Simulation summary

| compound | system | method | remark | electronic energy ΔE of the intact-bond intermediate with a new non-aqua ligand on the metal, measured from the isolated reactants [kJ mol⁻¹] |
|---|---|---|---|---|
| the aqueous cleavage of the V-O bond of VO(OH)2-OVO(OH)2 (a cluster model of V2O5) by HF with H3O⁺ | 3 further explicit waters, etchant at 1 mol/L, its parts already together, a path on which the metal first binds the new group | ωB97M-V/SMD//B3LYP-D4 | this method missed its lab check; includes the metal's uptake of water; the metal may hold too few waters; forms with a further bridge, which can be much lower, were left out | -76.9 |